Computed values

formula; space group; method; formation energy [eV/atom]
MgY2Li; P4mm; PBEsol; 0.0
Zr2TiAu; P4/mmm; AM05; -0.3
Ni8Ga; I4/mmm; r2SCAN; -0.1
SrZnO2; Cmcm; PBEsol; -2.2